Computed values

LDA gives the (001) face of Cd$_{3}$Cl$_{2}$O$_{2}$ (#14) (slab thickness = 11.9 Å) a CBM depth below vacuum of 5.10 eV.
HSE06 predicts that the (010) face of BiCsRbTl (#44) (slab thickness = 15.7 Å) has a CBM depth below vacuum of 1.95 eV.
PBEsol predicts that the (010) face of Ga$_{3}$NPSb (#8) (slab thickness = 3.7 Å) has a CBM depth below vacuum of 3.73 eV.
r2SCAN+D3(BJ)-ATM gives the (110) surface of BaMgGe (P213) (15.3 Å film) a CBM depth below vacuum of 2.08 eV.
PBEsol predicts that trigonal Cl6 Cs1 Sn1 Y1(112̄0) (P312) (7.2-Å-thick slab) has a CBM depth below vacuum of 2.81 eV.
r2SCAN predicts that the (010) face of Ag$_{2}$Cr$_{2}$MnS$_{6}$ (#12) (slab thickness = 15.4 Å) has a CBM depth below vacuum of 4.96 eV.
HSE06 gives the (001) face of BiGdO$_{4}$ (#14) (slab thickness = 11.6 Å) a CBM depth below vacuum of 5.12 eV.
HSE06 predicts that the (0001) face of O$_{3}$ScV (#148) (slab thickness = 9.3 Å) (remark: doubtful) has a CBM depth below vacuum of 4.22 eV.
LDA predicts that the (001) surface of AlNbO4 (P2/c) (9.7 Å film) has a CBM depth below vacuum of 4.34 eV.
HSE06 predicts that the (010) face of Ge$_{5}$S$_{2}$SeTe$_{2}$ (#8) (slab thickness = 5.9 Å) has a CBM depth below vacuum of 4.43 eV.
PBEsol gives the (110) face of O$_{2}$RbSc (#122) (slab thickness = 6.3 Å) a CBM depth below vacuum of 1.64 eV.
r2SCAN+rVV10 predicts that the (010) surface of CeCoC2 (Cc) (5.2 Å film) has a CBM depth below vacuum of 3.08 eV.
r2SCAN predicts that a sheet of SrGe2As2 (R-3m) (1 layer) has a CBM depth below vacuum of 3.66 eV.
r2SCAN gives the (11$\bar{2}$0) face of S$_{3}$SnSr (#148) (slab thickness = 6.8 Å) a CBM depth below vacuum of 4.38 eV.
r2SCAN predicts that the (010) surface of Ga3AlSeTe5 (Cm) (8.3 Å film) has a CBM depth below vacuum of 3.94 eV.
PBEsol predicts that the (100) face of F$_{6}$LaNaRb$_{2}$ (#87) (slab thickness = 9.5 Å) has a CBM depth below vacuum of 1.75 eV.